Within optB86b-vdW, monoclinic BaSn2Cl6 in C2/m is found to have an average volume per atom of 29.7 Å^3/atom.
Within r2SCAN+U, cubic Sr2FeAlO6 in Fm-3m is found to have an average volume per atom of 10.8 Å^3/atom.
tetragonal zinc sulfate (ZnSO4) in I-4 was studied in DD-RSH-CAM with spin-orbit coupling, where its theoretical VBM–CBM gap equals 10.14 eV.
Within r²SCAN, tetragonal BaMgCoIn4 in P4/mmm is found to have an E_f of -0.11 eV per atom.
tetragonal Na2LiPS4 in I-42m was studied in HSE, where its theoretical VBM–CBM gap equals 3.48 eV.
tetragonal VMo2N2 in I4/mmm was studied in GGA-PBE, where its crystal density equals 8.38 g cm⁻³, its energy relative to the most stable decomposition products equals 216 meV atom⁻¹, its E_coh equals 6.13 eV per atom and its electronic density of states at the Fermi level N(E_F) equals 0.49 per eV per atom.
Within HSE, orthorhombic beryllium silicon nitride in Pna2_1 is found to have a theoretical minimum direct band gap of 6.67 eV.
rhombohedral lithium hexafluoroarsenate (LiAsF6) in R-3 was studied in HSE, where its net magnetic moment μ equals 0.00 μB/atom.